DFT results

| compound | space group | theory | remark | mixing enthalpy with respect to I-42m Cu2HgSiS4 and I-42m Cu2HgSiSe4 [meV atom⁻¹] |
|---|---|---|---|---|
| Cu2HgSSe3Si | Cm | MS2 | doubtful: it includes the strain energy of another functional's geometry | 2.843 |